crystal, symmetry, case, theory, result, expt.
elpasolite caesium lithium yttrium chloride, -, -, r²SCAN, density 3.30 g/cm³; energy above competing phases -19 meV/atom; cohesive energy 3.95 eV/atom, density = 3.31 g/cm³
La4Ga2O, I4/mmm, -, r²SCAN+rVV10, density 6.15 g/cm³; energy above competing phases 77 meV/atom; cohesive energy 4.93 eV/atom; states at Fermi level 0.63 per eV per atom, -
Lu3MgCo2, P4/mmm, -, r²SCAN, density 9.00 g/cm³; energy above competing phases -1 meV/atom; cohesive energy 4.22 eV/atom; states at Fermi level 0.41 per eV per atom, -
silicon(IV) oxide, Ibam, -, r²SCAN, density 2.57 g/cm³; energy above competing phases -386 meV/atom; cohesive energy 6.47 eV/atom, "SiO2 (hexagonal quartz-like): density = 2.65 g/cm³; SiO2 (phase not stated): cohesive energy = 6.24 eV per atom (atomization enthalpy at 298 K, from measured heats, thermochemical cycle)"
ordered Sr0.875Ca0.125ZrB2O6, R-3, -, r²SCAN0, density 4.02 g/cm³; energy above competing phases 6 meV/atom, -
potassium calcium fluorocarbonate, P-6m2, -, r²SCAN+rVV10, density 2.68 g/cm³; energy above competing phases 4 meV/atom; cohesive energy 5.56 eV/atom, -
half-Heusler MgNiSb, F-43m, -, r²SCAN, density 6.19 g/cm³; energy above competing phases -50 meV/atom; cohesive energy 3.41 eV/atom; states at Fermi level 0.48 per eV per atom, -
Mg2SnSe4, Pnma, -, r²SCAN+rVV10, density 4.59 g/cm³; energy above competing phases 11 meV/atom; cohesive energy 3.58 eV/atom, -
Sr2Pd4In3, Cmce, -, r²SCAN, density 7.97 g/cm³; energy above competing phases 31 meV/atom; cohesive energy 3.71 eV/atom; states at Fermi level 0.43 per eV per atom, -
AuIn5Se8, P-42m, -, r²SCAN+rVV10, density 5.95 g/cm³; energy above competing phases 26 meV/atom; cohesive energy 3.34 eV/atom, -
MgZnSnO4, P4122, -, r²SCAN, density 5.64 g/cm³; energy above competing phases -16 meV/atom; cohesive energy 4.68 eV/atom, -
Zr3Tc2In, P-3m1, -, r²SCAN+rVV10, density 8.58 g/cm³; energy above competing phases 48 meV/atom; cohesive energy 6.06 eV/atom; states at Fermi level 0.45 per eV per atom, -
Al8Te12S3, C2/c, -, r²SCAN+rVV10, density 4.65 g/cm³; energy above competing phases -2 meV/atom; cohesive energy 3.64 eV/atom, -
Ba23Sr8PdO32, P4/mmm, -, r²SCAN0, density 5.88 g/cm³; energy above competing phases 80 meV/atom, -
CaNiGa2, Cmcm, -, r²SCAN, density 5.50 g/cm³; energy above competing phases 5 meV/atom; cohesive energy 3.63 eV/atom; states at Fermi level 0.45 per eV per atom, -
rhombohedral antimony tritelluride, R-3m, -, r²SCAN+D4, density 6.28 g/cm³; energy above competing phases -36 meV/atom, density = 6.5 g/cm³ (rhombohedral)
Ba2NbO4, I4/mmm, -, r²SCAN, density 6.36 g/cm³; energy above competing phases 5 meV/atom; cohesive energy 6.13 eV/atom; states at Fermi level 0.29 per eV per atom, -
Ta6C3N, R3, -, r²SCAN, density 14.91 g/cm³; energy above competing phases 74 meV/atom; cohesive energy 8.30 eV/atom; states at Fermi level 0.45 per eV per atom, -
La5Pb2Sb, Pbam, no spin, r²SCAN+rVV10, density 7.40 g/cm³; cohesive energy 4.62 eV/atom; states at Fermi level 1.113 per eV per atom, -
ZnNiMnO4, Imma, -, r²SCAN+U, density 5.67 g/cm³, -
Li3Rh2Ga3, R3m, -, r²SCAN, density 6.73 g/cm³; energy above competing phases -2 meV/atom; cohesive energy 3.58 eV/atom; states at Fermi level 0.34 per eV per atom, -
Sn2Te3, R-3m, -, r²SCAN+rVV10, density 6.47 g/cm³; energy above competing phases -1 meV/atom; cohesive energy 3.09 eV/atom; states at Fermi level 0.45 per eV per atom, -
Ba7HfN6, Pbcn, -, r²SCAN+rVV10, density 6.36 g/cm³; energy above competing phases 18 meV/atom; cohesive energy 4.59 eV/atom, -
PdTe5, P2/m, -, r²SCAN+rVV10, density 7.22 g/cm³; energy above competing phases 29 meV/atom; cohesive energy 2.95 eV/atom; states at Fermi level 0.38 per eV per atom, -